First-principles data

Task: estimate the rVV10 result for a scandium atom occupying an antimony lattice site in Bi4Sb2Te9 [No. 2] (1 out of 4).
Answer: substitution energy -2.54 eV

Q: What does r²SCAN+D4 give for a neutral aluminum antisite on the antimony site in B3 AlSb (32 atoms per supercell) (remark: doubtful)?
A: The net spin moment of the cell is 0.249 μB and the largest spin moment on one atom is 0.015 μB.

Task: estimate the HSE03 result for the (110) surface of CdBiS2Br [C2/m] (7.8 Å film).
Answer: electron affinity 4.06 eV

Q: What does GGA-PBEsol give for S4V3(0001) [No. 176] (8.0-Å-thick slab)?
A: The work function is 4.71 eV.